| Compound | Space group | Case | Functional | Remark | Result |
|---|---|---|---|---|---|
| bare C54-TiSi2(001) | - | C atom (bonded to 3 H and N; one of 3 alike) of intact adsorbed NMe3, coverage 0.64 per nm² | r2SCAN+rVV10 | the thin slab distorts; the surface is metastable, as it has a lower form | smallest bond length d(C–H) 1.09 Å; longest C–H bond 1.10 Å; d(C–N) 1.48 Å; perpendicular height above the outermost heavy atom of the adsorbate-free substrate 3.1 Å |
| LaCuAl3 | I4mm | r2SCAN lattice parameters and atomic positions | r2SCAN + Boltzmann transport with a constant relaxation time | this method missed its lab check on Hall coefficients for a constant mean free path | normal Hall coefficient at 295 K (low field along a, negative for n-type conduction) 1.58 ×10⁻¹⁰ m³/C; ordinary Hall resistivity per unit field ρH/B at 295 K for weak B along c (negative for electron-like conduction) 0.644 ×10⁻¹⁰ m³/C; ordinary ⟨RH⟩ (295 K, B → 0, orientation average) 1.27 ×10⁻¹⁰ m³/C |
| beta-Si3N4 (0001) with 6.0 OH and 6.0 NH groups per nm² | - | reaction O-H* + Hf(NMe2)4 → O-Hf(NMe2)3* + HNMe2 (Hf(NMe2)4 = tetrakis(dimethylamido)hafnium), 1.50 nm² of surface per supercell | r2SCAN+rVV10 | not checked against measurements; the slab has a lower form | ΔE, separated reactants → adsorbed products -1.91 eV; reaction energy from the separated reactants to the separated products -1.59 eV; byproduct desorption energy, E_des 0.32 eV |
| ZrCp(NMe2)3 adsorbed on hydroxylated monoclinic HfO2(-111), with 2.3 terminal OH and 2.3 bridging OH per nm² | - | 0.76 intact molecules per nm² | ωB97M-V//r2SCAN+rVV10 | not checked against measurements | E_slab+ads − E_slab − E_ads,free -1.71 eV |